Computed values

1. N at the Σ3 (112)[1-10] symmetric tilt grain boundary in fcc Cu, interstitial, 1.6 solute atoms per nm²: PBEsol + Landauer transport (remark: the same calculation in r2SCAN missed its lab check on pure metals' clean boundaries; may not be converged) specific resistance added to the clean boundary's 0.254 fΩ m², specific resistance 0.358 fΩ m², mean electron reflection probability 28.8 %, Landauer conductance per area 0.8033 ×10¹⁵ S/m²
2. Si at the symmetric (11-21)[1-100] tilt GB in Ru (hcp), replacing Ru, 1.19 solute atoms per nm²: PBEsol + Landauer transport (remark: the same calculation in r2SCAN missed its lab check on pure metals' clean boundaries; may not be converged) specific resistance added to the clean boundary's 0.090 fΩ m², specific resistance 0.488 fΩ m², mean electron reflection probability 43.2 %, Landauer conductance per area 0.8858 ×10¹⁵ S/m²
3. bcc Mo Σ9 (221)[1-10] symmetrical tilt grain boundary containing S, replacing Mo, 1.12 solute atoms per nm²: LAK + Landauer transport (remark: the same calculation in r2SCAN missed its lab check on pure metals' clean boundaries; may not be converged) specific resistance added to the clean boundary's 0.010 fΩ m², specific resistance 0.954 fΩ m², mean electron reflection probability 52.3 %, Landauer conductance per area 0.5487 ×10¹⁵ S/m²
4. Cu substituting for Ni at the Σ3 (111)[1-10] symmetric tilt grain boundary in CsCl-type NiAl, 1.76 solute atoms per nm²: r2SCAN + Landauer transport (remark: this method missed its lab check on pure metals' clean boundaries; may not be converged) specific resistance added to the clean boundary's 0.013 fΩ m², specific resistance 0.712 fΩ m², mean electron reflection probability 43.5 %, Landauer conductance per area 0.6107 ×10¹⁵ S/m²